DFT results

r²SCAN gives Cs5Tl9 (space group #189) a theoretical band gap E_g of 0.00 eV. r²SCAN gives Mg3Zr2In3 (space group #47) a σ_abs/V for a small spherical nanoparticle in water at λ = 400–700 nm of 15 μm²/μm³ and a σ_abs/V for a small spherical nanoparticle in water at λ = 700–1350 nm of 5.1 μm²/μm³. r²SCAN gives CoSe5 (space group #10) a theoretical band gap E_g of 0.00 eV. r²SCAN gives Cu2Au4AlSn (space group #166) a reflectivity at 450 nm of 64 %, a reflectivity at 550 nm of 66 %, a reflectivity at 633 nm of 69 % and a reflectivity at 650 nm of 70 %. r2SCAN+U gives BaCrV2O8 (space group #164) an average volume per atom of 15.1 Å3/atom. r2SCAN+rVV10 predicts that C16H12N2O6Zn (space group #2) has a number of 2p electrons per carbon atom in filled states of 2.7, a C 2p-band center vs. VBM (occupied states) of -4.89 eV, a number of 2p electrons per oxygen atom in filled states of 4.8 and an O 2p-band center vs. VBM (occupied states) of -3.30 eV. r²SCAN gives YNiAl3 (space group #62) a V_zz(Y) of 4.68 ×10²¹ V/m², a η of the EFG at Y of 0.85, a V_zz(Ni) of 2.36 ×10²¹ V/m², a η of the EFG at Ni of 0.04, an absolute value of eQV_zz/h at the nickel nucleus of 9.25 MHz and a highest zero-field quadrupole resonance frequency of the Ni nuclei of 4.63 MHz. r²SCAN predicts that Au8InAl2 (space group #12) has a worst-axis resistivity scaling figure of merit ρ_0 × λ of 16.6 ×10⁻¹⁶ Ω m². r²SCAN gives Hf2RuSi2 (space group #12) a σ_abs/V for a small spherical nanoparticle in water at λ = 400–700 nm of 12 μm²/μm³ and a σ_abs/V for a small spherical nanoparticle in water at λ = 700–1350 nm of 5.5 μm²/μm³. r2SCAN shifted to the HSE06 gap gives monazite-type TbPO4 a long-wavelength refractive index of 1.78, an ion-clamped dielectric constant of 3.16, a n at 589 nm of 1.79, a birefringence in the long-wavelength limit of 0.048, a birefringence value (Δn) at λ = 589 nm of 0.050 and an Abbe's number of 71. Measurements on TbPO4 (I41/amd) find a refractive index of 1.866 (at 589 nm, along c). r2SCAN+rVV10 gives C9H18Cl2N6OS (space group P-1) an effective electron mass at 4° to the [11−1] direction of 1.7 m_0 and an effective electron mass at 9° to the [1−1−1] direction of 5.9 m_0. r²SCAN gives Sr2PtAuN (space group #123) a reflectivity at 450 nm of 36 %, a reflectivity at 550 nm of 38 %, a reflectivity at 633 nm of 42 % and a reflectivity at 650 nm of 42 %.